DFT results

NiGaAlO₄ [P4₁22]; r2SCAN+U+rVV10; magnetic moment per atom 0.00 μ_B/atom
Sn₂SbAs₂ [R3̄m]; vdW-DF3-opt2; magnetic moment per atom 0.00 μ_B/atom